Computed values

compound	space group	functional	theoretical band gap [eV]
Cu₂F₆Tc	P3̄1m, #162	HSE06 hybrid DFT	1.90
Ag₂FeO₄	Fddd, #70	HSE06 hybrid DFT	0.41
CdN₂Ti	I4₁/amd, #141	HSE06 hybrid DFT	0.80
RhNbO4	P21212	HSE06 hybrid DFT	2.59
SrRu2Si	I4/mmm	r2SCAN meta-GGA	0.00
B₄NbO₃Sc₄	P3̄m1, #164	r2SCAN meta-GGA	0.00
Br₃Cs₄Si	P4̄2m, #111	HSE06 hybrid DFT	1.48
CaCu₂O₄Zn	P4₂/mmc, #131	HSE06 hybrid DFT	2.17